Computed values

| compound | symmetry | functional | result |
|---|---|---|---|
| goldmanite (Ca3V2Si3O12) | - | r2SCAN+U | enthalpy of formation -3.19 eV atom⁻¹ |
| Mg3ZrIr4 | P4/mmm | r²SCAN | compression modulus 173 GPa |
| Nd2C2S | C2/c, monoclinic | r²SCAN | κ-weighted median phonon MFP (r2SCAN, BTE, 300 K) 40.2 nm; relative weight of four-phonon processes in the scattering of heat-conducting phonons at 300 K (r2SCAN Boltzmann transport) 21.3 % |
| Tl2Ag2SnTe4 | Fmm2, orthorhombic | perturbation theory (r2SCAN) | high-frequency dielectric constant used as input to AMSET 12.2 |
| MgZn3Te4 | I-42m, tetragonal | r2SCANh | average volume per atom 29.8 Å3/atom |
| Ti2V2Ni | I4/mmm | phonons alone in r2SCAN, at 300 K | conduction-electron mean free path at 300 K calculated with r2SCAN plus any correction for spin-orbit interaction 2.4 nm; phonon-limited electrical resistivity at 300 K (r2SCAN, including any spin-orbit correction) 37.78 micro-ohm cm |
| RbAgCd2 | R3m, rhombohedral | vdW-DF3-opt2 | calculated band-gap energy 0.00 eV |
| n = 2 Ruddlesden–Popper Sr3Ti2O7 | - | Boltzmann equation in r2SCAN | mean fractional phonon linewidth at T = 600 K from r²SCAN Boltzmann transport calculations 9.86 % |